DFT results

Task: estimate the r²SCAN on HSE06 geometries result for W_{Zr} in monoclinic zirconium oxide in P21/c (charge 0, spin 1, about C1 symmetry, nucleus: O with 2 Zr at 2.05 to 2.13 Å and 1 W at 2.06 Å, 2.06 Å from the atom with the most spin) (remark: in a test radical the isotropic part was over 25% off the all-electron value).
Answer: ¹⁷O hyperfine coupling (Axx + Ayy + Azz)/3 -2.15 MHz and anisotropic ¹⁷O hyperfine coupling constant b (A∥ = a + 2b) -2.52 MHz

Task: estimate the DD-PBE0 on HSE06 geometries result for the Nb_{Hf}–Si_{Hf} pair in baddeleyite-type hafnium dioxide (charge -1, spin 1, about C1 symmetry, nucleus: O with 3 Hf at 2.11 to 2.24 Å and 1 Nb at 2.22 Å, 2.22 Å from the atom with the most spin).
Answer: ¹⁷O hyperfine coupling (Axx + Ayy + Azz)/3 0.55 MHz, anisotropic ¹⁷O hyperfine coupling constant b (A∥ = a + 2b) 1.71 MHz, ¹⁷O quadrupolar coupling constant CQ -0.85 MHz and Voronoi spin population of the atom 0.067 electrons

Q: What does HSE06 give for the Ga_{Al}–La_{Al} pair in alpha-aluminium oxide in R-3c (charge -1, spin 1/2, about C1 symmetry, nucleus: O with 3 Al at 1.81 to 1.92 Å and 1 Ga at 1.98 Å, 1.98 Å from the atom with the most spin) (remark: this charge is never the stable one)?
A: The ¹⁷O hyperfine coupling (Axx + Ayy + Azz)/3 is -164 MHz, the anisotropic ¹⁷O hyperfine coupling constant b (A∥ = a + 2b) is -17.3 MHz, the ¹⁷O quadrupolar coupling constant CQ is 1.94 MHz, the asymmetry of the EFG tensor is 0.79, the Voronoi spin population of the atom is 0.113 electrons and the site-projected net spin of s character (PAW sphere) is 0.018 electrons.

Task: estimate the r²SCAN on HSE06 geometries result for the Sc_{Hf}–Ta_{Hf} pair in ordered Hf0.5Zr0.5O2 in Pc (polar orthorhombic phase, Hf and Zr in alternate (001) planes, charge +1, spin 1/2, about C1 symmetry, nucleus: O with 1 Hf at 2.02 Å, 1 Zr at 2.13 Å and 1 Sc at 2.15 Å, 2.68 Å from the atom with the most spin) (remark: in a test radical the isotropic part was over 25% off the all-electron value).
Answer: ¹⁷O hyperfine coupling (Axx + Ayy + Azz)/3 -12.2 MHz and anisotropic ¹⁷O hyperfine coupling constant b (A∥ = a + 2b) -13.1 MHz